DFT results

1. Pd2AgGa (space group P4/mmm): PBEsol c13 140.2 GPa, c33 189.6 GPa, c44 74.34 GPa, polarization-averaged intraband plasma energy 6.701 eV, bare in-plane plasma frequency ωp,ab 6.148 eV, c-axis unscreened plasma energy 7.689 eV
2. intermetallic Y3Fe2Mg (space group P4/mmm): PBEsol c13 40.04 GPa, c33 64.69 GPa, c44 26.58 GPa, maximum site-projected spin moment 1.741 Bohr magnetons, Poisson's ratio (Hill) 0.310, polycrystalline longitudinal elastic wave velocity vl 4.027 km/s
3. copper zinc chloride (Cu2ZnCl4) (space group P-42m): LDA c13 33.26 GPa, c33 48.99 GPa, c44 21.40 GPa, Poisson's ratio (Hill) 0.340, polycrystalline longitudinal elastic wave velocity vl 3.688 km/s, polycrystalline transverse sound velocity 1.815 km/s
4. ordered MgSe0.5Te0.5 (space group P4/mmm): vdW-DF2 c13 26.58 GPa, c33 81.54 GPa, c44 34.32 GPa, Poisson's ratio (Hill) 0.217, polycrystalline longitudinal elastic wave velocity vl 4.558 km/s, polycrystalline transverse sound velocity 2.741 km/s
5. intermetallic Ru2FePd5 (space group I4/mmm): PBEsol (remark: not the ground state) c13 188.3 GPa, c33 299.8 GPa, c44 130.9 GPa, maximum site-projected spin moment 3.283 Bohr magnetons, Poisson's ratio (Hill) 0.312, polycrystalline longitudinal elastic wave velocity vl 5.552 km/s
6. NaBeP (space group P4/nmm): PBEsol c13 26.01 GPa, c33 76.74 GPa, c44 36.45 GPa, Poisson's ratio (Hill) 0.213, polycrystalline longitudinal elastic wave velocity vl 6.850 km/s, polycrystalline transverse sound velocity 4.136 km/s
7. intermetallic Ba2AuCu (space group R3m): optB88-vdW c13 9.66 GPa, c33 23.87 GPa, c44 5.10 GPa, Poisson's ratio (Hill) 0.312, polycrystalline longitudinal elastic wave velocity vl 2.309 km/s, polycrystalline transverse sound velocity 1.206 km/s
8. indium lead bromide (In2PbBr6) (space group R3): rVV10 c13 6.96 GPa, c33 21.22 GPa, c44 5.12 GPa, Poisson's ratio (Hill) 0.314
9. ordered Cd0.25Hg0.25Zn0.5S (space group R3m): PBEsol c13 47.63 GPa, c33 122.8 GPa, c44 20.58 GPa, Poisson's ratio (Hill) 0.346, polycrystalline longitudinal elastic wave velocity vl 4.261 km/s, polycrystalline transverse sound velocity 2.065 km/s
10. rubidium cesium niobium oxide (RbCs2NbO4) (space group I-42m): r2SCAN c13 25.39 GPa, c33 45.98 GPa, c44 3.16 GPa, Poisson's ratio (Hill) 0.415, polycrystalline longitudinal elastic wave velocity vl 3.004 km/s, polycrystalline transverse sound velocity 1.144 km/s
11. Al1 Au1 Se4 Si1 (space group I-4): HSE12 c13 32.83 GPa, c33 65.13 GPa, c44 30.39 GPa, Poisson's ratio (Hill) 0.256, polycrystalline longitudinal elastic wave velocity vl 3.621 km/s, polycrystalline transverse sound velocity 2.073 km/s
12. Ca2MgTe3 (space group P-3m1): r2SCAN c13 27.35 GPa, c33 76.46 GPa, c44 29.64 GPa, Poisson's ratio (Hill) 0.246, polycrystalline longitudinal elastic wave velocity vl 4.204 km/s, polycrystalline transverse sound velocity 2.438 km/s